First-principles data

According to rev-vdW-DF2, an adlayer of N(CH3)2 on Al/Cu-terminated η2-CuAl(001) (axes b < c < a) (1.23 nm² cell) (remark: not checked against measurements) has an adsorbate formation energy, averaged over all adsorbates at 0.8/nm², with respect to CH<sub>4</sub>(g), NH<sub>3</sub>(g) and H<sub>2</sub>(g) of 0.72 eV, an adsorbate formation energy, averaged over all adsorbates at 1.6/nm², with respect to CH<sub>4</sub>(g), NH<sub>3</sub>(g) and H<sub>2</sub>(g) of 0.71 eV and an adsorbate formation energy, averaged over all adsorbates at 5.7/nm², with respect to CH<sub>4</sub>(g), NH<sub>3</sub>(g) and H<sub>2</sub>(g) of 1.42 eV.